When Se<sub>2</sub>Zr (P-3m1, #164) is calculated with PBE+D3(BJ), the shear modulus (Hill average) is 26.65 GPa, the Young's modulus (Hill average) is 63.96 GPa, the elastic constant C11 is 110.5 GPa, the elastic constant C12 is 22.12 GPa, the elastic constant C13 is 8.73 GPa and the elastic constant C33 is 48.70 GPa. We ran DFT (LDA) on demicheleite-(I) (BiIS) (Pnma, #62) (-1.5% uniaxial strain parallel to [100]) and found that its energy relative to the unstrained cell is 0.970 meV/atom and its uniaxial stress, positive in tension is -0.736 GPa. When a sheet of Bi2SSeTe is calculated with DFT (LDA) (remark: doubtful), the ionization energy is 6.4 eV. We ran mBJ on ordered Ga<sub>0.25</sub>Al<sub>0.75</sub>N (P3m1, #156) (+1.5% (0001) biaxial strain) and found that its electron effective mass is 0.31 electron masses.